DFT results

Calculations on the (001) facet of monoclinic Co1 Pt1 [#12] (slab: large) with DFT (r2SCAN) yield an energy of oxygen adsorption with the regularized-restored SCAN (r²SCAN) functional of 1.22 eV.
Calculations on Bi2V4O13 [Cmc21] with r2SCAN+rVV10 yield a total magnetic moment per atom of 0.00 μ_B/atom.
Calculations on cubic Pt7 Re1 [#225] with DFT (r2SCAN) yield an average volume per atom of 15.2 Å^3/atom.
With r2SCAN+U, we obtain for monoclinic Co1 Li1 O7 P2 [#4] an average volume per atom of 11.6 Å^3/atom.
With r2SCAN+U, we obtain for Cu3TiO4 [P2/m] a total magnetic moment per atom of 0.00 μ_B/atom.
Calculations on monoclinic Cu1 In3 Se5 [#6] with hybrid DFT (HSE06) yield a calculated electronic band gap of 0.99 eV. Experimentally, Cu1 In3 Se5 (ordered vacancy compound) has a band gap of 1.21 eV.
Calculations on orthorhombic Li1 Ni1 O4 V1 [#74] (element: O) with r2SCAN+U yield an E_f(V_O) at the surface of 4.34 eV.
Calculations on tetragonal O4 Tc1 Tl1 [#88] with r2SCAN+rVV10 yield an average volume per atom of 17.2 Å^3/atom.